First-principles data

Crystal; Space group; System; Theory; Valence band maximum below the vacuum level [eV]
GaAlAsSb; Pmc21, No. 26; (010) face, 14.4 Å thick film; DFT (PBEsol); 4.62